Calculated properties

r2SCAN with HSE06 band edges run on SrY₂Si₃O₁₀ (space group P-1), V_{O}, site 2i at 0.03 0.71 0.04 finished: zero phonon line (electron capture at charge +2) = 3.55 eV, relaxation energy (electron capture at charge +2) = 2.85 eV, mean phonon energy (electron capture at charge +2) = 19 meV, lower bound on the Huang Rhys factor (electron capture at charge +2) = 147.4, classical barrier to nonradiative capture (electron capture at charge +2) = 0.04 eV
r2SCAN meta-GGA run on α-ZrSi (space group Pnma), dilute Co solute (remark: it replaces Si) finished: heat of solution at saturation = 0.75 eV, change of volume = 0.3 Å³ per solute atom, solute moment = 1.3 μB
r2SCAN with HSE06 band edges run on NaLuS₂ (space group R-3m) finished: p type limit above valence band = 0.37 eV, n type limit below conduction band = -0.55 eV
r2SCAN meta-GGA run on HfNiCuSi₂(1 0 1) surface (space group I-4m2), a half layer of Hf termination above Ni and, on the other side, a half layer of Hf termination above Cu finished: mean surface energy = 2.20 J/m², mean tensile surface stress averaged over directions = 1.2 N/m
r2SCAN meta-GGA run on Ce₄Tm₁₁S₂₂(1 0 0) surface (space group C2/m), S termination above Tm finished: work function = 3.75 eV
r2SCAN+rVV10 with HSE06 band edges run on Te2SO7 (space group Pmn21), interstitial O (remark: The perfect crystal gains by a distortion that a defect or a carrier set off in another calculation, so it is probably unstable at 0 K, and these numbers are for the undistorted form) finished: unpaired electrons (charge +2) = 2, unpaired electrons (charge +1) = 1, unpaired electrons (charge 0) = 0.00, unpaired electrons (charge -2) = 0.00
HSE06 hybrid DFT run on wurtzite GaN, nearest-neighbor Be_{Ga}–S_{N} pair finished: net spin moment (charge 0) = 0 μB
r2SCAN+U run on Cs₂NaMnF₆(1 0 0) surface (space group C2/m), Cs termination above F and Cs, from the bulk band edges finished: ionization potential = 4.65 eV
HSE06 hybrid DFT run on cryolite-type Na₃ScF₆, Scᵢ finished: transition level above valence band (0/-1) = 8.93 eV, transition level below conduction band (0/-1) = 0.40 eV
HSE06 hybrid DFT run on 4H-SiC (space group P6₃mc), nearest-neighbor Cl_{C}–Si_{C} pair finished: net spin moment (charge +3) = 0 μB, net spin moment (charge +2) = 1 μB, net spin moment (charge +1) = 0 μB, net spin moment (charge 0) = 1 μB, net spin moment (charge -1) = 0 μB
r2SCAN meta-GGA run on Ca₀.₇₅₄Mg₀.₂₄₆S (space group Fm-3m), random-alloy phase finished: mixing energy = 31.8 meV/atom, interaction parameter = 0.343 eV per shared site, density = 2.60 g/cm³, volume above Vegard's law = 0.5 %
r2SCAN meta-GGA run on YCoC (space group P42/mmc), (001) surface, ending in half a plane of CoC over Y finished: surface energy = 1.92 J/m2
r2SCAN meta-GGA run on HoBi₂O₄Br(0 0 1) surface (space group P4/mmm), a half layer of Br termination above Bi, from the bulk band edges (remark: 4f levels left out) finished: ionization potential = 6.99 eV
r2SCAN+rVV10 run on AgPb4O4Cl (space group P4/n), (101) surface, ending in Pb over Pb, from the bulk band edges finished: ionization potential = 4.99 eV
r2SCAN meta-GGA run on behierite (TaBO₄), (1 1 0) slab, 2 O termination above TaB finished: surface energy = 1.80 J/m2
r2SCAN+U run on rhombohedral LaFeO₃(10-11) surface, a half layer of LaO termination above O finished: surface energy = 1.43 J/m2
r2SCAN meta-GGA run on YFe₂O₄(10-17) surface (space group R-3m), O termination above a half layer of Fe and O finished: work function = 4.09 eV
r2SCAN meta-GGA run on YPt₂B(10-11) surface (space group P6₂22), a half layer of Y termination above YPt finished: surface energy = 1.84 J/m2
r2SCAN+rVV10 run on AgScP2S6 (space group P-31c) finished: exfoliation energy = 16.0 meV/Å², exfoliation energy = 53 meV/atom, layer ionisation energy = 6.40 eV, layer electron affinity = 4.14 eV
HSE06 hybrid DFT run on zinc-blende ZnSe (space group F-43m), vacancy of Se next to a vacancy of Se (remark: shallow levels aren't counted) finished: highest stable charge = 4 e, lowest stable charge = 0 e
r2SCAN+rVV10 with HSE06 band edges run on Ag₂GaAlSe₄ (space group I-4), Mg_{Ga}, in the growth that favours it most finished: formation energy with Fermi level in mid gap = 0.25 eV
r2SCAN meta-GGA run on NiRhBO₅(1 1 0) surface (space group Cc), Ni termination above O, from the bulk band edges finished: electron affinity = 6.56 eV
HSE06 hybrid DFT run on BaSi₇P₁₀(0 1 -1) surface (space group P1), P termination above Si, from the bulk band edges finished: electron affinity = 4.65 eV
r2SCAN with HSE06 band edges run on Zr₃SiO₈ (space group I-42m), V_{O}, site 8i at 0.2 0.2 0.42 finished: transition level above valence band (+2/0) = 3.98 eV, transition level below conduction band (+2/0) = 1.68 eV, transition level above valence band (0/-1) = 5.07 eV, transition level below conduction band (0/-1) = 0.59 eV, transition level above valence band (-1/-2) = 5.46 eV, transition level below conduction band (-1/-2) = 0.19 eV